Formula  Case  Method  Remark  Core-level Hf 4f7/2 binding energy (from the vacuum level of the adsorbate-free surface, calibrated to one measured line) [eV]
amorphous HfO2 with 6.7 F atoms/nm²  surface Hf atom (bonded to 5 O and F, and to Cl of the adsorbate; 3.4 Å below the adsorbate-free surface's top heavy atom) beside intact adsorbed TaCl5, coverage 0.84 per nm²  r2SCAN ΔSCF on r2SCAN+rVV10 geometries  its lab check passed, but had no case like this; one small patch, and a learned potential made the glass; the surface is metastable, as it has a lower form; its calibration, in a metal, may not carry over; less sure for a transition metal in a compound  22.44